Calculations on Fm-3m TiC(100) on C2/m TaSb2(20-1) with r²SCAN+rVV10 yield a work per unit area to separate the interface into two free surfaces of 1.12 J/m2, a minimum interfacial distance of 2.19 Å and a Φ(TiC) − Φ(TaSb2) of -0.340 eV. Calculations on Fm-3m TaN(100) grown on I-4 Ni3P(100), lattice match 2 with r²SCAN+rVV10 yield a work per unit area to separate the interface into two free surfaces of 3.30 J/m2, a minimum interfacial distance of 1.90 Å and a Φ(TaN) − Φ(Ni3P) of -1.71 eV. With r²SCAN+rVV10, we obtain for P4/nmm BaZrN2(001) on Fm-3m NaBr(100) a work per unit area to separate the interface into two free surfaces of 0.650 J/m2, a minimum interfacial distance of 2.80 Å and an interface dipole Δ of -1.81 eV. With r²SCAN+rVV10, we obtain for Fm-3m Cu(100) grown on I4/mcm AgAuF4(100) (remark: this method failed a lab check: work of separation) a work per unit area to separate the interface into two free surfaces of 2.25 J/m2. Calculations on Pm-3m ScPt3(111) on Fm-3m Au(111) with r²SCAN+rVV10 yield a work per unit area to separate the interface into two free surfaces of 3.31 J/m2, a minimum interfacial distance of 2.83 Å and a Φ(ScPt3) − Φ(Au) of -0.366 eV. Calculations on Fm-3m Ag(111) grown on Fdd2 Au2O3(010) with r²SCAN+rVV10 (remark: this method failed a lab check: work of separation) yield a work per unit area to separate the interface into two free surfaces of 2.36 J/m2. With r²SCAN+rVV10, we obtain for P4/mmm TaRu(101) grown on C2/m Hf2Te(001) a work per unit area to separate the interface into two free surfaces of 2.39 J/m2, a minimum interfacial distance of 2.53 Å and a Φ(TaRu) − Φ(Hf2Te) of 1.17 eV. Calculations on P63/mmc Hf(10-10) grown on Pnma TiSi(210) with r²SCAN+rVV10 yield a work per unit area to separate the interface into two free surfaces of 3.88 J/m2, a minimum interfacial distance of 2.63 Å and a Φ(Hf) − Φ(TiSi) of -0.490 eV. Calculations on Fm-3m Co(110) grown on Pmc21 AlGaN2(100) [wurtzite (11-20)], lattice match 2 with r²SCAN+rVV10 (remark: this method failed a lab check: work of separation) yield a work per unit area to separate the interface into two free surfaces of 2.30 J/m2. With r²SCAN+rVV10, we obtain for I-42d CdGeAs2(110) grown on I-43m Li3NbO4(110) a work per unit area to separate the interface into two free surfaces of 0.616 J/m2, a minimum interfacial distance of 1.94 Å and an interface dipole Δ of 1.66 eV. With r²SCAN+rVV10, we obtain for P63/mmc Ti(0001) on P-3m1 Ba5Ta4O15(0001) (remark: this method failed a lab check: work of separation) a work per unit area to separate the interface into two free surfaces of 1.90 J/m2. Calculations on Fm-3m YN(100) grown on P4/mmm K2PtCl4(201), lattice match 2 with r²SCAN+rVV10 yield a work per unit area to separate the interface into two free surfaces of 0.332 J/m2, a minimum interfacial distance of 2.92 Å and an interface dipole Δ of 0.0607 eV. With r²SCAN+rVV10, we obtain for Fm-3m Th(100) grown on I4/mmm MoSi2(001) a work per unit area to separate the interface into two free surfaces of 3.46 J/m2, a minimum interfacial distance of 2.82 Å and a Φ(Th) − Φ(MoSi2) of -1.16 eV. With r²SCAN+rVV10, we obtain for P4/mmm Sr2Nb5O9(001) grown on I-4 Cu2ZnSnSe4(100) (remark: this method failed a lab check: work of separation) a work per unit area to separate the interface into two free surfaces of 1.50 J/m2. With r²SCAN+rVV10, we obtain for Fm-3m BaTe(100) grown on P2/c ScNbO4(110), lattice match 2 a work per unit area to separate the interface into two free surfaces of 0.649 J/m2, a minimum interfacial distance of 2.58 Å and an interface dipole Δ of -0.299 eV. With r²SCAN+rVV10, we obtain for P63/mmc Zr2InN(0001) grown on I41/a BaAu2O4(110) (remark: this method failed a lab check: work of separation) a work per unit area to separate the interface into two free surfaces of 2.37 J/m2. With r²SCAN+rVV10, we obtain for P4/nmm WO3(001) grown on I41/a CaZnF4(001) a work per unit area to separate the interface into two free surfaces of 0.455 J/m2, a minimum interfacial distance of 2.45 Å and an interface dipole Δ of -0.668 eV. With r²SCAN+rVV10, we obtain for P63/mmc Zr(10-10) grown on I41/amd YVO4(110) (remark: this method failed a lab check: work of separation) a work per unit area to separate the interface into two free surfaces of 3.22 J/m2. Calculations on P4/nmm InBi(001) grown on P63/mmc CrSb(0001) with r²SCAN+rVV10 yield a work per unit area to separate the interface into two free surfaces of 1.57 J/m2, a minimum interfacial distance of 2.70 Å and a Φ(InBi) − Φ(CrSb) of 1.15 eV. Calculations on 2L-MnI2 with r²SCAN+rVV10 yield an energy per unit area required to separate the layers of 0.201 J/m2, an interfacial shear stiffness of 8.84 GPa/nm and an interlayer gap d_gap (nucleus to nucleus) of 3.53 Å. With r²SCAN+rVV10, we obtain for P6/mmm SrPd5(10-10) on P-4m2 AlInAs2(100) [zincblende (110)] (remark: this method failed a lab check: work of separation) a work per unit area to separate the interface into two free surfaces of 2.76 J/m2. Calculations on P42/mnm RuO2(100) on F-43m ScNiSb(110) with r²SCAN+rVV10 (remark: this method failed a lab check: work of separation) yield a work per unit area to separate the interface into two free surfaces of 3.06 J/m2. Calculations on F-43m ZnSe(110) grown on Pnma CaTiO3(010), lattice match 4 with r²SCAN+rVV10 yield a work per unit area to separate the interface into two free surfaces of 0.484 J/m2, a minimum interfacial distance of 1.96 Å and an interface dipole Δ of 2.02 eV. With r²SCAN+rVV10, we obtain for F-43m HfPdSn(100) on F-43m ZnTe(100), fit 2 a work per unit area to separate the interface into two free surfaces of 1.87 J/m2, a minimum interfacial distance of 2.69 Å and an interface dipole Δ of -0.0741 eV.